Relaxed structures from a DFT study of the etch step (*O)Si(CH3)3 + HF(g) + H2O(g) → *OH + H2O(g) + SiF(CH3)3(g) (HF breaking the last Si-O back bond, with H2O as the proton's relay) on α-cristobalite SiO2(101) with 4.9 single silanols per nm²

They can include metastable forms, forms that only their symmetry keeps from distorting, and reference structures, such as a clean host or a free molecule. Many lattices were held, and may come from another functional. Learned potentials proposed many of the starting structures, and made any amorphous part.

A slab (3 C, 1 F, 27 H, 65 O and 33 Si atoms), relaxed in r2SCAN+rVV10 with the first 40 atoms held:
129
Lattice="12.8567 0 0 -2.0524 12.6918 0 0 0 27.5" pbc="T T F"
H 7.08 2.814 6
H 3.353 5.987 6
H -0.375 9.16 6
H 8.755 12.333 6
H 1.73 0.184 6.474
H 10.859 3.357 6.474
H 7.132 6.53 6.474
H 3.405 9.703 6.474
O 5.86 1.102 7.332
O 2.133 4.275 7.332
O 11.262 7.448 7.332
O 7.535 10.621 7.332
Si 6.589 2.542 7.355
Si 2.862 5.715 7.355
Si -0.866 8.888 7.355
Si 8.264 12.061 7.355
Si 2.254 0.295 7.843
O 9.267 0.518 7.773
Si 11.383 3.467 7.843
O 5.539 3.691 7.773
Si 7.656 6.64 7.843
O 1.812 6.864 7.773
Si 3.929 9.813 7.843
O 10.941 10.037 7.773
O 0 2.816 7.898
O 9.129 5.989 7.898
O 5.402 9.162 7.898
O 1.675 12.335 7.898
Si 5.232 0.017 8.345
O 2.383 1.84 8.29
Si 1.505 3.19 8.345
O 11.512 5.013 8.29
Si 10.634 6.363 8.345
O 7.785 8.186 8.29
Si 6.907 9.536 8.345
O 4.058 11.358 8.29
O 7.806 2.577 8.414
O 4.078 5.75 8.414
O 0.351 8.923 8.414
O 9.481 12.096 8.414
Si 9.11 1.723 8.842
Si 1.649 8.062 8.85
O 10.409 2.68 8.864
Si 5.379 4.89 8.851
O 6.678 5.851 8.865
O 2.952 9.02 8.868
Si 10.778 11.237 8.852
O -0.773 12.189 8.867
O 5.242 0.635 9.837
O 1.553 3.844 9.816
O 10.685 7.015 9.816
O 6.863 10.18 9.838
O 8.947 1.136 10.334
O 5.212 4.286 10.342
O 1.455 7.443 10.329
O 10.547 10.658 10.341
O 0.236 2.085 11.226
O 9.259 5.311 11.195
Si 4.649 0.387 11.318
Si 0.933 3.545 11.27
Si 10.035 6.731 11.259
O 5.534 8.495 11.327
Si 6.301 9.923 11.332
O 1.837 11.653 11.347
O -0.142 4.695 11.634
O 9.007 7.917 11.619
O 3.621 1.578 11.692
Si 9.515 1.351 11.833
Si -1.731 10.798 11.849
O 5.277 11.073 11.835
Si 5.746 4.477 11.86
Si 1.973 7.613 11.852
O -0.259 10.15 11.926
O 10.983 0.72 12.029
O 3.452 6.984 12.043
O 7.221 3.858 12.075
O 9.638 2.914 12.22
O 5.872 6.045 12.224
O 2.116 9.17 12.242
Si 12.526 1.054 12.35
Si 8.761 4.265 12.335
O -1.576 12.351 12.276
O 5.864 0.467 12.384
O 2.11 3.617 12.377
O 11.203 6.731 12.378
Si 4.98 7.379 12.36
O 7.532 9.951 12.377
Si 1.249 10.534 12.368
O 8.491 0.584 12.806
Si 3.412 2.753 12.789
O 4.72 3.706 12.845
Si -0.35 5.85 12.753
O 0.945 6.819 12.82
Si 8.815 9.051 12.761
O 10.122 10.002 12.84
Si 5.131 12.336 12.842
O -0.158 1.745 13.816
O 8.962 4.95 13.8
O 5.078 7.943 13.893
O 1.338 11.084 13.883
H 0.72 1.667 14.215
H 9.864 4.914 14.153
O -0.72 5.17 14.186
O 8.438 8.349 14.18
O 3.028 2.157 14.251
H 5.969 8.057 14.255
H -0.317 4.318 14.388
H 8.81 7.477 14.357
O 4.929 11.898 14.39
H 6.644 2.344 14.471
H 1.909 10.542 14.466
H 3.638 1.574 14.714
H 3.807 8.954 14.754
H 4 10.471 14.851
H 8.305 2.086 15.02
O 3.409 9.749 15.159
C 7.255 1.964 15.297
H 2.345 12.646 15.452
Si 6.846 0.208 15.758
H 7.064 2.607 16.163
C 5.067 0.097 16.308
H 6.998 12.279 16.669
H 4.77 1.002 16.848
H 3.554 9.67 16.751
H 2.846 11.941 16.978
C 5.964 12.231 17.021
H 5.723 11.194 17.271
F 3.686 9.706 17.697
H 7.949 0.118 17.947

A slab (3 C, 1 F, 27 H, 65 O and 33 Si atoms), relaxed in r2SCAN+rVV10 with the first 40 atoms held:
129
Lattice="12.8567 0 0 -2.0524 12.6918 0 0 0 27.5" pbc="T T F"
H 7.08 2.814 6
H 3.353 5.987 6
H -0.375 9.16 6
H 8.755 12.333 6
H 1.73 0.184 6.474
H 10.859 3.357 6.474
H 7.132 6.53 6.474
H 3.405 9.703 6.474
O 5.86 1.102 7.332
O 2.133 4.275 7.332
O 11.262 7.448 7.332
O 7.535 10.621 7.332
Si 6.589 2.542 7.355
Si 2.862 5.715 7.355
Si -0.866 8.888 7.355
Si 8.264 12.061 7.355
Si 2.254 0.295 7.843
O 9.267 0.518 7.773
Si 11.383 3.467 7.843
O 5.539 3.691 7.773
Si 7.656 6.64 7.843
O 1.812 6.864 7.773
Si 3.929 9.813 7.843
O 10.941 10.037 7.773
O 0 2.816 7.898
O 9.129 5.989 7.898
O 5.402 9.162 7.898
O 1.675 12.335 7.898
Si 5.232 0.017 8.345
O 2.383 1.84 8.29
Si 1.505 3.19 8.345
O 11.512 5.013 8.29
Si 10.634 6.363 8.345
O 7.785 8.186 8.29
Si 6.907 9.536 8.345
O 4.058 11.358 8.29
O 7.806 2.577 8.414
O 4.078 5.75 8.414
O 0.351 8.923 8.414
O 9.481 12.096 8.414
Si 9.11 1.722 8.848
Si 1.649 8.064 8.85
O 10.409 2.681 8.863
Si 5.378 4.892 8.852
O 6.679 5.849 8.866
O 2.953 9.019 8.868
Si 10.776 11.238 8.853
O -0.773 12.189 8.866
O 5.258 0.628 9.843
O 1.536 3.838 9.819
O 10.676 7.021 9.815
O 6.895 10.164 9.834
O 8.952 1.151 10.347
O 5.19 4.312 10.35
O 1.446 7.46 10.336
O 10.54 10.67 10.346
O 0.137 2.134 11.238
O 9.184 5.37 11.191
Si 9.991 6.772 11.247
Si 4.61 0.395 11.303
Si 0.879 3.573 11.262
O 5.455 8.557 11.335
Si 6.261 9.967 11.304
O 1.728 11.695 11.284
O 3.608 1.626 11.627
O -0.167 4.757 11.598
O 8.981 7.982 11.582
O 5.275 11.19 11.665
Si 9.438 1.403 11.872
Si 5.685 4.527 11.878
Si 1.921 7.663 11.868
Si 11.061 10.843 11.87
O -0.329 10.194 12.015
O 10.9 0.773 12.141
O 7.159 3.919 12.113
O 3.392 7.04 12.11
O 9.578 2.978 12.212
O 5.8 6.1 12.238
O 2.055 9.228 12.234
Si 8.702 4.325 12.339
O -1.65 12.401 12.278
O 5.753 0.401 12.447
Si 12.456 1.107 12.382
O 2.046 3.625 12.381
O 11.143 6.758 12.384
Si 4.925 7.445 12.385
O 7.453 9.969 12.396
Si 1.197 10.597 12.355
Si -0.398 5.886 12.739
O 8.36 0.69 12.822
Si 3.365 2.765 12.751
O 4.642 3.756 12.846
O 0.875 6.883 12.828
Si 8.753 9.082 12.752
Si 5.086 12.324 12.824
O 10.036 10.063 12.853
O -0.153 1.799 13.84
O 8.921 5.029 13.797
O 5.052 8.027 13.914
O 1.374 11.194 13.851
H 9.822 4.974 14.148
H 0.761 1.756 14.161
O 2.982 2.086 14.185
O -0.743 5.162 14.158
H 8.699 7.417 14.25
H 5.953 8.222 14.214
O 8.399 8.33 14.152
H -0.403 4.267 14.286
O 5.063 11.722 14.309
H 1.988 10.655 14.396
H 3.513 1.338 14.482
H 4.403 11.068 14.609
H 3.792 9.029 14.857
O 3.312 9.824 15.16
H 4.943 0.163 15.391
H -0.094 12.012 15.664
H 3.116 9.752 16.104
C 4.903 0.529 16.423
H 4.679 1.601 16.404
H 1.574 0.707 16.7
C -0.101 12.371 16.697
H 5.913 0.416 16.826
H -0.808 11.76 17.265
F 2.064 10.737 17.426
Si 1.596 12.302 17.436
C 3.673 0.141 19.212
H 3.36 1.185 19.308
H 4.675 0.054 19.64
H 0.941 12.226 19.817

A slab (3 C, 1 F, 27 H, 65 O and 33 Si atoms), relaxed in r2SCAN+rVV10 with the first 40 atoms held:
129
Lattice="12.8567 0 0 -2.0524 12.6918 0 0 0 27.5" pbc="T T F"
H 7.08 2.814 6
H 3.353 5.987 6
H -0.375 9.16 6
H 8.755 12.333 6
H 1.73 0.184 6.474
H 10.859 3.357 6.474
H 7.132 6.53 6.474
H 3.405 9.703 6.474
O 5.86 1.102 7.332
O 2.133 4.275 7.332
O 11.262 7.448 7.332
O 7.535 10.621 7.332
Si 6.589 2.542 7.355
Si 2.862 5.715 7.355
Si -0.866 8.888 7.355
Si 8.264 12.061 7.355
Si 2.254 0.295 7.843
O 9.267 0.518 7.773
Si 11.383 3.467 7.843
O 5.539 3.691 7.773
Si 7.656 6.64 7.843
O 1.812 6.864 7.773
Si 3.929 9.813 7.843
O 10.941 10.037 7.773
O 0 2.816 7.898
O 9.129 5.989 7.898
O 5.402 9.162 7.898
O 1.675 12.335 7.898
Si 5.232 0.017 8.345
O 2.383 1.84 8.29
Si 1.505 3.19 8.345
O 11.512 5.013 8.29
Si 10.634 6.363 8.345
O 7.785 8.186 8.29
Si 6.907 9.536 8.345
O 4.058 11.358 8.29
O 7.806 2.577 8.414
O 4.078 5.75 8.414
O 0.351 8.923 8.414
O 9.481 12.096 8.414
Si 9.11 1.724 8.841
O 10.408 2.682 8.863
Si 5.377 4.889 8.853
O 6.677 5.849 8.867
Si 1.65 8.068 8.861
O 2.96 9.015 8.866
Si 10.773 11.237 8.851
O -0.774 12.185 8.868
O 5.296 0.619 9.844
O 1.532 3.827 9.826
O 10.672 7.014 9.818
O 6.901 10.157 9.839
O 8.944 1.144 10.333
O 5.184 4.284 10.341
O 10.494 10.667 10.335
O 1.456 7.535 10.377
O 0.108 2.125 11.232
O 9.157 5.362 11.183
Si 9.98 6.755 11.244
O 1.758 11.621 11.193
Si 4.609 0.335 11.277
Si 0.881 3.55 11.272
O 5.485 8.519 11.329
Si 6.272 9.94 11.305
O 3.59 1.554 11.579
O -0.147 4.747 11.62
O 8.97 7.968 11.58
O 5.277 11.152 11.676
Si 11.04 10.833 11.85
Si 9.426 1.407 11.852
Si 5.654 4.471 11.879
Si 1.895 7.72 11.93
O -0.35 10.181 11.932
O 10.875 0.758 12.137
O 7.144 3.898 12.123
O 9.57 2.976 12.204
O 5.743 6.046 12.239
O 3.373 7.102 12.158
Si 8.684 4.318 12.336
Si 1.142 10.648 12.348
O -1.676 12.389 12.261
Si 12.434 1.095 12.376
O 2.052 3.555 12.388
O 11.125 6.731 12.383
Si 4.927 7.423 12.378
O 1.997 9.267 12.39
O 7.452 9.957 12.411
O 5.721 0.321 12.462
Si 3.356 2.657 12.743
O 8.319 0.706 12.785
O 4.627 3.664 12.833
Si -0.406 5.877 12.752
O 0.852 6.886 12.844
Si 8.755 9.064 12.751
Si 5.082 12.301 12.807
O 10.034 10.046 12.851
O 1.163 11.471 13.734
O -0.187 1.78 13.836
O 8.914 5.017 13.794
O 5.131 8 13.907
O 3.017 1.893 14.138
H 9.822 4.972 14.131
H 3.222 0.944 14.162
H 0.72 1.731 14.176
O -0.781 5.161 14.168
H 6.039 8.156 14.209
O 8.387 8.312 14.151
H -0.39 4.298 14.348
H 8.724 7.415 14.275
O 5.076 11.661 14.291
H 1.696 11.09 14.503
H 8.173 11.861 14.461
H 4 7.913 14.985
H 9.82 0.781 15.058
H 3.555 10.862 15.086
C 7.73 12.408 15.298
O 2.739 10.606 15.55
F 3.255 7.926 15.593
H 2.793 9.637 15.636
Si 6.013 11.813 15.689
H 6.8 9.476 15.871
H 8.368 12.242 16.173
H 7.003 1.27 16.279
C 6.119 10.116 16.441
H 5.149 9.621 16.529
C 7.156 0.311 16.785
H 4.122 12.609 17.063
H 6.534 10.193 17.451
H 7.715 0.508 17.705

A slab (3 C, 1 F, 27 H, 65 O and 33 Si atoms), relaxed in r2SCAN+rVV10 with the first 40 atoms held:
129
Lattice="12.8567 0 0 -2.0524 12.6918 0 0 0 27.5" pbc="T T F"
H 7.08 2.814 6
H 3.353 5.987 6
H -0.375 9.16 6
H 8.755 12.333 6
H 1.73 0.184 6.474
H 10.859 3.357 6.474
H 7.132 6.53 6.474
H 3.405 9.703 6.474
O 5.86 1.102 7.332
O 2.133 4.275 7.332
O 11.262 7.448 7.332
O 7.535 10.621 7.332
Si 6.589 2.542 7.355
Si 2.862 5.715 7.355
Si -0.866 8.888 7.355
Si 8.264 12.061 7.355
Si 2.254 0.295 7.843
O 9.267 0.518 7.773
Si 11.383 3.467 7.843
O 5.539 3.691 7.773
Si 7.656 6.64 7.843
O 1.812 6.864 7.773
Si 3.929 9.813 7.843
O 10.941 10.037 7.773
O 0 2.816 7.898
O 9.129 5.989 7.898
O 5.402 9.162 7.898
O 1.675 12.335 7.898
Si 5.232 0.017 8.345
O 2.383 1.84 8.29
Si 1.505 3.19 8.345
O 11.512 5.013 8.29
Si 10.634 6.363 8.345
O 7.785 8.186 8.29
Si 6.907 9.536 8.345
O 4.058 11.358 8.29
O 7.806 2.577 8.414
O 4.078 5.75 8.414
O 0.351 8.923 8.414
O 9.481 12.096 8.414
Si 9.109 1.722 8.842
Si 10.775 11.238 8.847
O 10.408 2.68 8.863
Si 5.375 4.887 8.853
O 6.678 5.844 8.867
Si 1.653 8.07 8.855
O 2.958 9.02 8.868
O -0.771 12.186 8.867
O 5.298 0.63 9.837
O 1.551 3.836 9.82
O 10.651 6.994 9.831
O 6.89 10.166 9.835
O 8.949 1.121 10.329
O 5.157 4.275 10.332
O 10.52 10.666 10.334
O 1.466 7.538 10.374
O 0.143 2.116 11.207
O 1.838 11.588 11.209
Si 4.649 0.329 11.279
Si 0.908 3.543 11.266
O 9.209 5.347 11.28
Si 10.014 6.751 11.295
O 5.573 8.453 11.318
Si 6.315 9.895 11.318
O 3.589 1.5 11.612
O -0.121 4.729 11.628
O 9.02 7.966 11.661
O 5.265 11.058 11.736
Si 9.466 1.36 11.842
Si 11.092 10.839 11.835
Si 5.677 4.424 11.859
Si 1.956 7.667 11.91
O -0.295 10.175 11.902
O 7.16 3.809 12.019
O 10.926 0.721 12.098
O 3.441 7.075 12.114
O 9.588 2.924 12.208
O -1.594 12.396 12.237
Si 12.477 1.082 12.347
O 5.778 5.979 12.267
Si 1.192 10.61 12.326
O 5.785 0.337 12.433
O 2.081 3.539 12.38
Si 8.676 4.254 12.356
O 11.203 6.734 12.391
Si 5.006 7.387 12.399
O 2.046 9.221 12.421
O 7.522 9.968 12.383
Si 3.374 2.636 12.749
O 8.401 0.604 12.788
O 4.664 3.609 12.827
Si -0.353 5.856 12.771
O 0.929 6.847 12.847
Si 8.823 9.103 12.806
Si 5.11 12.262 12.808
O 10.114 10.075 12.861
O 1.236 11.405 13.747
O -0.168 1.771 13.81
O 5.309 8.054 13.842
O 8.733 4.842 13.863
H 2.967 9.386 14.133
H 3.261 0.965 14.213
H 0.735 1.735 14.161
O 3.019 1.901 14.16
O -0.673 5.149 14.195
H 9.589 5.107 14.22
H -0.411 4.227 14.305
O 8.63 8.47 14.28
O 5.021 11.692 14.326
H 7.768 8.07 14.447
H 1.719 10.958 14.467
H 4.929 7.716 14.675
H 8.081 12.406 14.674
H 3.871 10.44 14.798
O 3.121 9.826 14.989
H 7.929 1.932 15.156
H 7.848 10.801 15.382
C 7.653 11.868 15.524
Si 5.84 12.204 15.722
H 3.639 8.649 15.838
C 7.516 1.316 15.961
H 6.437 1.496 15.999
F 4.056 7.832 16.165
H 8.194 12.184 16.423
H 7.943 1.677 16.902
H 5.323 10.111 16.96
C 5.127 11.179 17.098
H 4.047 11.317 17.205
H 5.585 11.469 18.049

A slab (3 C, 1 F, 27 H, 65 O and 33 Si atoms), relaxed in r2SCAN+rVV10 with the first 40 atoms held:
129
Lattice="12.8567 0 0 -2.0524 12.6918 0 0 0 27.5" pbc="T T F"
H 7.08 2.814 6
H 3.353 5.987 6
H -0.375 9.16 6
H 8.755 12.333 6
H 1.73 0.184 6.474
H 10.859 3.357 6.474
H 7.132 6.53 6.474
H 3.405 9.703 6.474
O 5.86 1.102 7.332
O 2.133 4.275 7.332
O 11.262 7.448 7.332
O 7.535 10.621 7.332
Si 6.589 2.542 7.355
Si 2.862 5.715 7.355
Si -0.866 8.888 7.355
Si 8.264 12.061 7.355
Si 2.254 0.295 7.843
O 9.267 0.518 7.773
Si 11.383 3.467 7.843
O 5.539 3.691 7.773
Si 7.656 6.64 7.843
O 1.812 6.864 7.773
Si 3.929 9.813 7.843
O 10.941 10.037 7.773
O 0 2.816 7.898
O 9.129 5.989 7.898
O 5.402 9.162 7.898
O 1.675 12.335 7.898
Si 5.232 0.017 8.345
O 2.383 1.84 8.29
Si 1.505 3.19 8.345
O 11.512 5.013 8.29
Si 10.634 6.363 8.345
O 7.785 8.186 8.29
Si 6.907 9.536 8.345
O 4.058 11.358 8.29
O 7.806 2.577 8.414
O 4.078 5.75 8.414
O 0.351 8.923 8.414
O 9.481 12.096 8.414
Si 9.112 1.725 8.838
O 10.409 2.683 8.864
Si 5.378 4.891 8.853
O 6.679 5.851 8.864
Si 1.648 8.063 8.85
O 2.954 9.018 8.868
Si 10.777 11.236 8.852
O -0.774 12.189 8.867
O 5.253 0.624 9.844
O 1.542 3.84 9.818
O 10.69 7.017 9.815
O 6.862 10.175 9.841
O 8.968 1.139 10.333
O 5.206 4.296 10.346
O 1.442 7.449 10.329
O 10.537 10.656 10.339
O 0.187 2.108 11.237
O 9.215 5.344 11.185
Si 10.019 6.748 11.249
Si 4.608 0.384 11.306
Si 0.91 3.557 11.27
O 5.496 8.51 11.329
Si 6.284 9.925 11.33
O 1.777 11.661 11.309
O 3.607 1.602 11.65
O -0.154 4.722 11.618
O 9 7.947 11.59
Si 9.502 1.393 11.836
O 5.283 11.105 11.816
Si 5.713 4.491 11.874
Si 1.946 7.635 11.855
O -0.29 10.151 11.948
Si 11.103 10.808 11.851
O 10.951 0.749 12.112
O 7.193 3.882 12.096
O 3.42 6.998 12.053
O 9.621 2.958 12.205
O 5.834 6.061 12.242
O 2.09 9.193 12.236
Si 8.731 4.3 12.33
O -1.605 12.365 12.26
O 5.792 0.419 12.419
Si 12.513 1.073 12.374
O 2.081 3.62 12.38
O 11.17 6.735 12.384
Si 4.944 7.4 12.374
O 7.5 9.942 12.392
Si 1.221 10.557 12.37
Si -0.372 5.864 12.748
O 8.428 0.66 12.787
Si 3.383 2.745 12.785
O 4.682 3.714 12.845
O 0.911 6.847 12.822
Si 8.799 9.054 12.755
O 10.085 10.029 12.845
Si 5.109 12.36 12.821
O -0.118 1.745 13.841
O 8.949 4.987 13.795
O 5.034 7.983 13.898
O 1.332 11.141 13.862
H 9.855 4.947 14.137
H 0.788 1.698 14.185
O 2.996 2.1 14.215
O -0.739 5.167 14.174
O 8.45 8.314 14.164
H 8.765 7.408 14.274
H 5.921 8.072 14.27
H -0.323 4.32 14.373
O 4.964 11.961 14.406
H 8.124 11.978 14.356
H 1.906 10.613 14.472
H 3.619 1.488 14.644
H 3.529 8.996 14.839
H 5.543 0.069 14.94
H 3.899 10.447 15.046
H 8.69 1.974 15.07
O 3.197 9.81 15.246
H 7.694 10.521 15.273
C 7.718 11.614 15.303
F 4.918 0.572 15.444
Si 6.052 12.329 15.688
C 8.162 1.483 15.89
H 7.157 1.911 15.956
H 8.42 11.901 16.093
H 8.685 1.731 16.819
H 5.246 10.436 17.087
C 5.301 11.524 17.179
H 4.29 11.893 17.375
H 5.913 11.751 18.059

A slab (3 C, 1 F, 27 H, 65 O and 33 Si atoms), relaxed in r2SCAN+rVV10 with the first 40 atoms held:
129
Lattice="12.8567 0 0 -2.0524 12.6918 0 0 0 27.5" pbc="T T F"
H 7.08 2.814 6
H 3.353 5.987 6
H -0.375 9.16 6
H 8.755 12.333 6
H 1.73 0.184 6.474
H 10.859 3.357 6.474
H 7.132 6.53 6.474
H 3.405 9.703 6.474
O 5.86 1.102 7.332
O 2.133 4.275 7.332
O 11.262 7.448 7.332
O 7.535 10.621 7.332
Si 6.589 2.542 7.355
Si 2.862 5.715 7.355
Si -0.866 8.888 7.355
Si 8.264 12.061 7.355
Si 2.254 0.295 7.843
O 9.267 0.518 7.773
Si 11.383 3.467 7.843
O 5.539 3.691 7.773
Si 7.656 6.64 7.843
O 1.812 6.864 7.773
Si 3.929 9.813 7.843
O 10.941 10.037 7.773
O 0 2.816 7.898
O 9.129 5.989 7.898
O 5.402 9.162 7.898
O 1.675 12.335 7.898
Si 5.232 0.017 8.345
O 2.383 1.84 8.29
Si 1.505 3.19 8.345
O 11.512 5.013 8.29
Si 10.634 6.363 8.345
O 7.785 8.186 8.29
Si 6.907 9.536 8.345
O 4.058 11.358 8.29
O 7.806 2.577 8.414
O 4.078 5.75 8.414
O 0.351 8.923 8.414
O 9.481 12.096 8.414
Si 9.11 1.723 8.847
Si 1.647 8.063 8.845
O 10.409 2.681 8.863
Si 5.379 4.892 8.855
O 6.68 5.85 8.865
O 2.953 9.016 8.87
Si 10.778 11.238 8.853
O -0.773 12.191 8.866
O 5.261 0.627 9.84
O 1.539 3.835 9.823
O 10.672 7.021 9.816
O 6.903 10.164 9.833
O 8.945 1.155 10.347
O 1.425 7.446 10.324
O 10.552 10.669 10.348
O 5.199 4.323 10.358
O 0.113 2.166 11.25
O 9.19 5.382 11.214
Si 4.608 0.418 11.3
Si 0.885 3.589 11.272
Si 9.994 6.787 11.253
O 5.453 8.562 11.328
Si 6.259 9.972 11.299
O 1.711 11.729 11.312
O 3.619 1.661 11.602
O -0.135 4.798 11.606
O 8.986 7.999 11.587
O 5.27 11.199 11.638
Si 1.918 7.68 11.842
Si 9.431 1.408 11.87
Si 5.683 4.545 11.89
Si 11.066 10.86 11.873
O -0.326 10.21 12.042
O 10.892 0.777 12.142
O 7.158 3.942 12.139
O 3.382 7.043 12.081
O 9.566 2.98 12.222
O 2.058 9.246 12.183
O 5.791 6.118 12.252
O -1.649 12.424 12.259
O 5.758 0.426 12.435
Si 12.447 1.121 12.384
O 2.046 3.626 12.399
Si 8.704 4.337 12.359
O 11.154 6.783 12.384
Si 4.909 7.461 12.38
O 7.441 9.978 12.401
Si 1.206 10.611 12.371
Si -0.386 5.919 12.747
O 8.357 0.681 12.821
Si 3.372 2.768 12.757
Si 8.753 9.102 12.755
Si 5.071 12.318 12.8
O 4.636 3.775 12.855
O 0.885 6.93 12.851
O 10.028 10.093 12.851
O -0.176 1.8 13.848
O 8.934 5.027 13.82
O 4.968 8.057 13.904
O 1.421 11.188 13.868
H 0.725 1.738 14.196
O 3.017 2.049 14.174
H 9.838 4.981 14.166
O -0.731 5.207 14.17
O 8.409 8.357 14.16
O 4.966 11.633 14.243
H -0.358 4.332 14.335
H 8.712 7.447 14.273
H 5.841 8.284 14.254
H 3.497 1.246 14.407
H 1.813 10.545 14.486
H 3.423 8.676 14.797
H 7.949 12.204 14.799
H 1.979 8.134 14.866
O 2.538 8.861 15.172
H 7.71 10.557 15.407
H 7.814 1.696 15.457
C 7.497 11.612 15.602
Si 5.668 11.927 15.733
C 7.375 1.007 16.185
H 6.299 1.205 16.228
H 8.003 11.88 16.535
H 5.043 9.708 16.643
H 2.417 8.849 16.83
C 4.87 10.752 16.924
H 3.789 10.901 16.992
H 7.791 1.252 17.167
F 2.238 8.834 17.759
H 5.274 10.881 17.933

A slab (3 C, 1 F, 27 H, 65 O and 33 Si atoms), relaxed in r2SCAN+rVV10 with the first 40 atoms held:
129
Lattice="12.8567 0 0 -2.0524 12.6918 0 0 0 27.5" pbc="T T F"
H 7.08 2.814 6
H 3.353 5.987 6
H -0.375 9.16 6
H 8.755 12.333 6
H 1.73 0.184 6.474
H 10.859 3.357 6.474
H 7.132 6.53 6.474
H 3.405 9.703 6.474
O 5.86 1.102 7.332
O 2.133 4.275 7.332
O 11.262 7.448 7.332
O 7.535 10.621 7.332
Si 6.589 2.542 7.355
Si 2.862 5.715 7.355
Si -0.866 8.888 7.355
Si 8.264 12.061 7.355
Si 2.254 0.295 7.843
O 9.267 0.518 7.773
Si 11.383 3.467 7.843
O 5.539 3.691 7.773
Si 7.656 6.64 7.843
O 1.812 6.864 7.773
Si 3.929 9.813 7.843
O 10.941 10.037 7.773
O 0 2.816 7.898
O 9.129 5.989 7.898
O 5.402 9.162 7.898
O 1.675 12.335 7.898
Si 5.232 0.017 8.345
O 2.383 1.84 8.29
Si 1.505 3.19 8.345
O 11.512 5.013 8.29
Si 10.634 6.363 8.345
O 7.785 8.186 8.29
Si 6.907 9.536 8.345
O 4.058 11.358 8.29
O 7.806 2.577 8.414
O 4.078 5.75 8.414
O 0.351 8.923 8.414
O 9.481 12.096 8.414
Si 9.113 1.724 8.841
Si 1.649 8.061 8.847
O 10.408 2.684 8.863
Si 5.378 4.89 8.853
O 6.678 5.85 8.864
O 2.951 9.021 8.869
Si 10.779 11.238 8.854
O -0.772 12.189 8.866
O 1.534 3.868 9.801
O 10.676 7.024 9.814
O 6.881 10.18 9.833
O 5.223 0.611 9.854
O 8.971 1.138 10.335
O 5.206 4.287 10.344
O 1.452 7.427 10.319
O 10.561 10.671 10.351
O 0.195 2.143 11.233
O 9.19 5.385 11.207
Si 4.617 0.43 11.342
Si 0.899 3.602 11.251
Si 10.003 6.783 11.254
O 5.471 8.548 11.314
Si 6.266 9.96 11.311
O 1.741 11.728 11.419
O -0.177 4.76 11.591
O 9.001 7.998 11.594
O 3.624 1.658 11.685
O 5.267 11.158 11.733
Si 9.492 1.407 11.842
Si 1.949 7.63 11.843
Si 5.714 4.513 11.868
Si 11.085 10.851 11.874
O -0.312 10.185 12.037
O 10.953 0.784 12.118
O 7.185 3.894 12.11
O 3.424 7.014 12.078
O 9.614 2.98 12.182
O 5.853 6.092 12.182
O 2.082 9.203 12.172
O 2.084 3.708 12.338
Si 8.724 4.317 12.339
O -1.605 12.41 12.268
O 5.81 0.451 12.435
Si 12.51 1.121 12.377
O 11.161 6.773 12.385
Si 4.958 7.419 12.356
O 7.464 9.978 12.395
Si 1.217 10.549 12.394
Si -0.386 5.889 12.736
O 8.425 0.676 12.796
Si 3.365 2.824 12.79
O 0.903 6.868 12.816
Si 8.77 9.102 12.758
Si 5.116 12.353 12.821
O 4.67 3.783 12.862
O 10.047 10.09 12.857
O -0.114 1.813 13.833
O 8.947 4.98 13.812
O 5.091 7.974 13.887
O 1.417 10.951 13.96
H 0.807 1.838 14.145
H 9.856 4.944 14.148
O 2.9 2.231 14.217
O -0.747 5.178 14.157
H 5.989 8.116 14.22
O 8.407 8.369 14.166
H -0.35 4.317 14.337
H 8.778 7.492 14.323
O 5.039 11.796 14.34
H 2.095 10.337 14.434
H 3.423 1.538 14.677
H 3.73 8.956 14.742
H 1.742 12.153 14.728
H 8.015 12.666 14.84
H 7.781 2.159 14.926
H 3.947 10.452 14.94
O 3.301 9.742 15.124
F 4.111 0.203 15.299
C 7.319 1.609 15.75
H 6.234 1.735 15.679
H 7.756 11.119 15.659
C 7.537 12.191 15.701
Si 5.703 12.494 15.737
H 8.01 12.588 16.605
H 7.646 2.076 16.684
H 5.122 10.555 17.188
C 4.913 11.628 17.174
H 3.828 11.76 17.17
H 5.298 12.052 18.108
